Computed values

compound	space group	method	N(E_F) [per eV per atom]
Fe6Ga6Zr	Immm	r²SCAN	0.37
Sc2MoFe3	P63/mmc	r²SCAN	0.84
Cu5Ti	Cmmm	r²SCAN	0.72
MoNbRuV	F-43m	r²SCAN	0.38